1,3-dimethylimidazol-2-ylidene adsorbed on TiN(111), with a full layer of NH in the places of the next N, coverage 1.08 per nm², intact / r2SCAN+rVV10 (remark: not checked against measurements; an idealized termination) / adsorption energy (negative if bound): -0.64 eV
gaseous ZrF(OH)⁻, anion of: fluoro(hydroxo)zirconium / ωB97M-V//ωB97X-D3(BJ) / ground-state spin multiplicity: 2